Simulation summary

MnNi5 (Cmmm, orthorhombic) was studied in G0W0@PBEsol, where its lifetime of electrons at 2 eV by G0W0 from PBEsol equals 3.9 fs, its inelastic mean free path of electrons at 2 eV by G0W0 from PBEsol equals 1.7 nm, its inelastic mean free path of electrons at 5 eV by G0W0 from PBEsol equals 1.5 nm, its lifetime of holes at 2 eV by G0W0 from PBEsol equals 1.7 fs, its inelastic mean free path of holes at 2 eV by G0W0 from PBEsol equals 0.3 nm and its ratio of majority to minority electrons' paths at 2 eV by G0W0 from PBEsol equals 13.0. Co2TiGe (Fm-3m) was studied in G0W0@PBEsol, where its lifetime of electrons at 2 eV by G0W0 from PBEsol equals 4.9 fs, its inelastic mean free path of electrons at 2 eV by G0W0 from PBEsol equals 1.6 nm, its inelastic mean free path of electrons at 5 eV by G0W0 from PBEsol equals 1.0 nm, its lifetime of holes at 2 eV by G0W0 from PBEsol equals 6.7 fs, its inelastic mean free path of holes at 2 eV by G0W0 from PBEsol equals 1.0 nm and its ratio of majority to minority electrons' paths at 2 eV by G0W0 from PBEsol equals 1.12. Co2RuAl (Fm-3m, cubic) was studied in G0W0@PBEsol, where its lifetime of electrons at 2 eV by G0W0 from PBEsol equals 3.6 fs, its inelastic mean free path of electrons at 2 eV by G0W0 from PBEsol equals 3.6 nm, its inelastic mean free path of electrons at 5 eV by G0W0 from PBEsol equals 1.1 nm, its lifetime of holes at 2 eV by G0W0 from PBEsol equals 3.6 fs, its inelastic mean free path of holes at 2 eV by G0W0 from PBEsol equals 0.7 nm and its ratio of majority to minority electrons' paths at 2 eV by G0W0 from PBEsol equals 4.8. D019 Fe3Ge was studied in G0W0@PBEsol, where its lifetime of electrons at 2 eV by G0W0 from PBEsol equals 2.6 fs, its inelastic mean free path of electrons at 2 eV by G0W0 from PBEsol equals 0.9 nm, its inelastic mean free path of electrons at 5 eV by G0W0 from PBEsol equals 1.0 nm, its lifetime of holes at 2 eV by G0W0 from PBEsol equals 2.9 fs, its inelastic mean free path of holes at 2 eV by G0W0 from PBEsol equals 0.4 nm and its ratio of majority to minority electrons' paths at 2 eV by G0W0 from PBEsol equals 9.7. Within G0W0@PBEsol, Co2P-type MnFeP is found to have a lifetime of electrons at 2 eV by G0W0 from PBEsol of 3.1 fs, an inelastic mean free path of electrons at 2 eV by G0W0 from PBEsol of 0.7 nm, an inelastic mean free path of electrons at 5 eV by G0W0 from PBEsol of 0.7 nm, a lifetime of holes at 2 eV by G0W0 from PBEsol of 2.6 fs, an inelastic mean free path of holes at 2 eV by G0W0 from PBEsol of 0.3 nm and a ratio of majority to minority electrons' paths at 2 eV by G0W0 from PBEsol of 5.1. Within G0W0@PBEsol, D019 Fe3Sn is found to have a lifetime of electrons at 2 eV by G0W0 from PBEsol of 2.5 fs, an inelastic mean free path of electrons at 2 eV by G0W0 from PBEsol of 0.9 nm, an inelastic mean free path of electrons at 5 eV by G0W0 from PBEsol of 1.0 nm, a lifetime of holes at 2 eV by G0W0 from PBEsol of 3.3 fs, an inelastic mean free path of holes at 2 eV by G0W0 from PBEsol of 0.4 nm and a ratio of majority to minority electrons' paths at 2 eV by G0W0 from PBEsol of 10.8. Within G0W0@PBEsol, Ti3Bi2 (R-3m, rhombohedral) (start: PBEsol) is found to have a lifetime of electrons at 2 eV by G0W0 from PBEsol of 2.81 fs, an inelastic mean free path of electrons at 2 eV by G0W0 from PBEsol of 0.4 nm, a lifetime of holes at 2 eV by G0W0 from PBEsol of 3.9 fs, an inelastic mean free path of holes at 2 eV by G0W0 from PBEsol of 1.0 nm and an inelastic mean free path of electrons at 5 eV by G0W0 from PBEsol of 0.4 nm. Au2InGa2 (P-3m1, trigonal) (start: PBEsol) was studied in G0W0@PBEsol, where its lifetime of electrons at 2 eV by G0W0 from PBEsol equals 11.6 fs, its inelastic mean free path of electrons at 2 eV by G0W0 from PBEsol equals 12.1 nm, its lifetime of holes at 2 eV by G0W0 from PBEsol equals 10.1 fs, its inelastic mean free path of holes at 2 eV by G0W0 from PBEsol equals 10.0 nm and its inelastic mean free path of electrons at 5 eV by G0W0 from PBEsol equals 2.3 nm.